[r2SCAN + Boltzmann transport with a constant mean free path] LaRh3B2 [P6/mmm], r²SCAN geometry (remark: not checked against measurements): transverse orbital magnetoresistance Δρ/ρ (averaged over three axes, with field times mean free path at 100 T nm) = 0.84 %, transverse orbital magnetoresistance Δρ/ρ (averaged over three axes, with field times mean free path at 1000 T nm) = 36 %, longitudinal orbital magnetoresistance Δρ/ρ (averaged over three axes, with field times mean free path at 100 T nm) = 0.38 %, longitudinal orbital magnetoresistance Δρ/ρ (averaged over three axes, with field times mean free path at 1000 T nm) = 11 %
[r2SCAN + Boltzmann transport with a constant mean free path] SrNiSi3 [I4mm], r²SCAN geometry (remark: not checked against measurements): transverse orbital magnetoresistance Δρ/ρ (averaged over three axes, with field times mean free path at 100 T nm) = 1.4 %, transverse orbital magnetoresistance Δρ/ρ (averaged over three axes, with field times mean free path at 1000 T nm) = 35 %, longitudinal orbital magnetoresistance Δρ/ρ (averaged over three axes, with field times mean free path at 100 T nm) = 0.69 %, longitudinal orbital magnetoresistance Δρ/ρ (averaged over three axes, with field times mean free path at 1000 T nm) = 14 %
[HSE06 + Boltzmann transport with a constant mean free path] La3Ta2N6 [I4/mmm], r²SCAN geometry (remark: not checked against measurements): transverse orbital magnetoresistance Δρ/ρ (averaged over three axes, with field times mean free path at 100 T nm) = 0.53 %, transverse orbital magnetoresistance Δρ/ρ (averaged over three axes, with field times mean free path at 1000 T nm) = 30 %, longitudinal orbital magnetoresistance Δρ/ρ (averaged over three axes, with field times mean free path at 100 T nm) = 0.20 %, longitudinal orbital magnetoresistance Δρ/ρ (averaged over three axes, with field times mean free path at 1000 T nm) = 10 %
[r2SCAN + Boltzmann transport with a constant mean free path] YRh2Si2 [I4/mmm], r2SCAN structure (remark: not checked against measurements): transverse orbital magnetoresistance Δρ/ρ (averaged over three axes, with field times mean free path at 100 T nm) = 0.90 %, transverse orbital magnetoresistance Δρ/ρ (averaged over three axes, with field times mean free path at 1000 T nm) = 21 %, longitudinal orbital magnetoresistance Δρ/ρ (averaged over three axes, with field times mean free path at 100 T nm) = 0.42 %, longitudinal orbital magnetoresistance Δρ/ρ (averaged over three axes, with field times mean free path at 1000 T nm) = 12 %
[LAK + Boltzmann transport with a constant mean free path] AlB2-type VB2 [P6/mmm], r2SCAN structure (remark: not checked against measurements): transverse orbital magnetoresistance Δρ/ρ (averaged over three axes, with field times mean free path at 100 T nm) = 0.38 %, transverse orbital magnetoresistance Δρ/ρ (averaged over three axes, with field times mean free path at 1000 T nm) = 17 %, longitudinal orbital magnetoresistance Δρ/ρ (averaged over three axes, with field times mean free path at 100 T nm) = 0.17 %, longitudinal orbital magnetoresistance Δρ/ρ (averaged over three axes, with field times mean free path at 1000 T nm) = 8.9 %
[r2SCAN + Boltzmann transport with a constant mean free path] tetragonal NbRu, r²SCAN geometry (remark: not checked against measurements; the lattice has imaginary phonons at 295 K in one or more functionals): transverse orbital magnetoresistance Δρ/ρ (averaged over three axes, with field times mean free path at 100 T nm) = 0.44 %, transverse orbital magnetoresistance Δρ/ρ (averaged over three axes, with field times mean free path at 1000 T nm) = 19 %, longitudinal orbital magnetoresistance Δρ/ρ (averaged over three axes, with field times mean free path at 100 T nm) = 0.23 %, longitudinal orbital magnetoresistance Δρ/ρ (averaged over three axes, with field times mean free path at 1000 T nm) = 7.4 %
[r2SCAN + SOC + Boltzmann transport with a constant mean free path] FeSi-type ZrSb, r²SCAN geometry (remark: not checked against measurements): transverse orbital magnetoresistance Δρ/ρ (averaged over three axes, with field times mean free path at 100 T nm) = 1.7 %, transverse orbital magnetoresistance Δρ/ρ (averaged over three axes, with field times mean free path at 1000 T nm) = 33 %, longitudinal orbital magnetoresistance Δρ/ρ (averaged over three axes, with field times mean free path at 100 T nm) = 0.16 %, longitudinal orbital magnetoresistance Δρ/ρ (averaged over three axes, with field times mean free path at 1000 T nm) = 2.6 %
[r2SCAN + Boltzmann transport with a constant mean free path] Sr3Au2 [R-3], r²SCAN geometry (remark: not checked against measurements): transverse orbital magnetoresistance Δρ/ρ (averaged over three axes, with field times mean free path at 100 T nm) = 5.8 %, transverse orbital magnetoresistance Δρ/ρ (averaged over three axes, with field times mean free path at 1000 T nm) = 100 %, longitudinal orbital magnetoresistance Δρ/ρ (averaged over three axes, with field times mean free path at 100 T nm) = 3.4 %, longitudinal orbital magnetoresistance Δρ/ρ (averaged over three axes, with field times mean free path at 1000 T nm) = 46 %